Within r2SCAN, Bi₂PbK₂O₆ (C2/m) is found to have a nearest neighbours (Pb–O) of 2.07 Å, a nearest neighbours (Bi–O) of 2.22 Å and a nearest neighbours (K–O) of 2.70 Å.

Within r2SCAN+rVV10, Ag2SnSbS4 (Pmn21) is found to have a volume of 21 Å³ per atom.

Pd₃Mn₂Sb (P3̄m1) was studied in r2SCAN, where its magnetisation equals 0.53 T and its spin polarisation at Fermi level equals 16 %.

C₂₀H₁₄N₄ (P1̄) was studied in r2SCAN+rVV10, where its calculated least direct gap equals 2.21 eV.

Within r2SCAN, Nb₂Ta₅ (I4/mmm) is found to have a mean Bader basin volume (Ta) of 18.2 Å³ and a mean Bader basin volume (Nb) of 17.5 Å³.

Within r2SCAN, In₂Y₆C (Fm3̄m) is found to have a states at the Fermi level per eV per atom of its element (Y 4d) of 0.75, a states at the Fermi level per eV per atom of its element (In 5s) of 0.002, a states at the Fermi level per eV per atom of its element (In 5p) of 0.064 and a states at the Fermi level per eV per atom of its element (C 2p) of 0.016.

Ba12Sr6Ca (R-3) was studied in r2SCAN, where its magnetisation equals 0.005 T and its spin polarisation at Fermi level equals -22 %.

Within r2SCAN, Zr2Rh3Cu (P-3m1) is found to have a states at the Fermi level per eV per atom of its element (Zr 4d) of 0.35, a states at the Fermi level per eV per atom of its element (Rh 4d) of 0.25 and a states at the Fermi level per eV per atom of its element (Cu 3d) of 0.052.

PbNiSe₂O₆ (Cmc2₁) was studied in r2SCAN+U, where its sizes of spin moments (with spin-orbit coupling, Ni) equals 1.70 μB.

CuTlF₃ (I4/mcm) was studied in r2SCAN+U, where its nearest neighbours (Cu–F) equals 1.89 Å and its nearest neighbours (Tl–F) equals 2.91 Å.

ZnNi₈Zr₃ (R3m) was studied in r2SCAN, where its permittivity at 633 nm (ε1) equals -6.6 and its permittivity at 633 nm (ε2) equals 24.

Within r2SCAN, CoFe₁₄Ge (Cmmm) is found to have a shear modulus of 74.8 GPa, a Young's modulus of 196 GPa, a Poisson ratio of 0.31, a density of 8.04 g/cm³, a hydrostatic bulk modulus of 174 GPa and a universal anisotropy index of 1.5.

Within r2SCAN, InCuBaS₃ (Cmcm) is found to have a mean Bader basin volume (Ba) of 25.7 Å³, a mean Bader basin volume (Cu) of 12.9 Å³, a mean Bader basin volume (In) of 15.1 Å³ and a mean Bader basin volume (S) of 26.5 Å³.

SrCoP₂O₈ (R3̄) was studied in r2SCAN+U, where its field gradient Vzz (Sr) equals 7.27 ×10²¹ V/m², its field gradient's asymmetry (Sr) equals 0.00, its quadrupole coupling size (Sr) equals 53.6 MHz, its highest NQR line (Sr) equals 8.93 MHz, its field gradient Vzz (Co) equals 12.6 ×10²¹ V/m² and its field gradient's asymmetry (Co) equals 0.00.

Within r2SCAN, Cu₂MnSrBaAs₂O₂ (I4mm) is found to have a mean Bader basin volume (Ba) of 23.6 Å³, a mean Bader basin volume (Sr) of 16.3 Å³, a mean Bader basin volume (Mn) of 11.0 Å³, a mean Bader basin volume (Cu) of 13.8 Å³, a mean Bader basin volume (As) of 25.1 Å³ and a mean Bader basin volume (O) of 13.3 Å³.

Ac₂SrSe₄ (I4̄2d) was studied in r2SCAN+rVV10, where its energy of formation equals -2.4 eV per atom.

Within r2SCAN, NbAgO₃ (R3̄) is found to have a distance to the next valence band of 0.00 eV.

AuGa (Pnma) was studied in r2SCAN, where its states at the Fermi level per eV per atom of its element (Au 5d) equals 0.073, its states at the Fermi level per eV per atom of its element (Ga 4s) equals 0.11 and its states at the Fermi level per eV per atom of its element (Ga 4p) equals 0.23.

Ga₂Cu₃Sr₂ (C2/m) was studied in r2SCAN, where its elastic constant (C46) equals 2.5 GPa.

Within r2SCAN+rVV10, Sn₃MgSe₄ (R3̄m) is found to have a mean Bader basin volume (Mg) of 6.7 Å³, a mean Bader basin volume (Sn) of 23.2 Å³ and a mean Bader basin volume (Se) of 31.8 Å³.

TcSe₂O₆ (P2₁/c) was studied in r2SCAN, where its electron mass (at 25° from the normal to the bc plane) equals 5.8 m_e, its electron mass (along b) equals 9.2 m_e and its electron mass (at 6° from [10−1]) equals 26 m_e.

Cs₂NaCmBr₆ (Fm3̄m) was studied in r2SCAN+rVV10, where its sizes of spin moments (with spin-orbit coupling, Cm) equals 6.55 μB and its net spin moment (with spin-orbit coupling) equals 6.84 μB per formula unit.

Within r2SCAN+rVV10, FrZnCmS3 (Cmcm) is found to have a nearest neighbours (Zn–S) of 2.30 Å, a nearest neighbours (Cm–S) of 2.78 Å and a nearest neighbours (Fr–S) of 3.59 Å.

Within r2SCAN, InAsF6 (R-3) is found to have a bulk modulus of 20 GPa.

Within r2SCAN+U, Gd2FeSbO7 (Imma) is found to have a net moment of 0.0 μB per atom.

WCeO₅ (C2/c) was studied in r2SCAN, where its electrons per atom (filled shells, O 2p) equals 4.7 and its band centre from the valence band top (filled shells, O 2p) equals -2.43 eV.

Within r2SCAN+rVV10, ReTlOCl₄ (C2/m) is found to have a largest spin moment within a sphere of 0.69 μB.

Within r2SCAN, Sr₃PbC₄O₁₂ (R32) is found to have a mean Bader basin volume (Sr) of 17.8 Å³, a mean Bader basin volume (Pb) of 23.4 Å³, a mean Bader basin volume (C) of 3.5 Å³ and a mean Bader basin volume (O) of 17.0 Å³.

Au2Al (Pnma) was studied in r2SCAN, where its states at the Fermi level equals 0.21 per eV per atom.

GaRh₂Y (P4/mmm) was studied in r2SCAN, where its mean Bader charge (Y) equals 1.62 e, its mean Bader charge (Rh) equals -0.89 e and its mean Bader charge (Ga) equals 0.16 e.

Within r2SCAN+rVV10, CuKCs₂Cl₆ (Fm3̄m) is found to have a distance to the next valence band of its spin of 0.00 eV.

Within r2SCAN+rVV10, SnTl₂Cs₂Br₆ (C2/m) is found to have an electrons per atom (filled shells, Cs 5p) of 6.0, a band centre from the valence band top (filled shells, Cs 5p) of -7.75 eV, an electrons per atom (filled shells, Tl 6s) of 1.9, a band centre from the valence band top (filled shells, Tl 6s) of -4.14 eV, an electrons per atom (filled shells, Tl 6p) of 0.8 and an electrons per atom (filled shells, Sn 5s) of 1.9.